low quartz (silicon dioxide), (S_O–Mg_Si) defect complex by PBE0 (remark: Mg_Si–S_O(+3) has rearranged away from the named sites; Mg_Si–S_O(+3) may not be converged; the host may rearrange around Mg_Si–S_O(+3)) → transition level above valence band (+3/+2) 1.11 eV
magnesium niobate [Pbcn], Ti_Nb by hybrid DFT (HSE06) (remark: further charges may be stable) → transition level above valence band (+3/+1) 0.83 eV, transition level below conduction band (+3/+1) 4.48 eV, transition level above valence band (+1/-1) 1.40 eV, transition level below conduction band (+1/-1) 3.91 eV
Bi4 Br1 Nb1 O8 [Pbcn], V_O, crystallographic site 8d, x/a = 0.09, y/b = 0.43, z/c = 0.81 by hybrid DFT (HSE06) (remark: further charges may be stable; By its imaginary polar vibration the perfect crystal would distort at 0 K, and these numbers are for the undistorted form) → transition level above valence band (+2/+1) 2.77 eV, transition level below conduction band (+2/+1) 0.02 eV, transition level above valence band (+1/0) 2.79 eV, transition level below conduction band (+1/0) 0.00 eV
Ba1 O10 Sc2 Si3 [P2₁/m], V_Ba by r²SCAN with HSE06 band edges → transition level above valence band (-1/-2) 1.99 eV, transition level below conduction band (-1/-2) 4.85 eV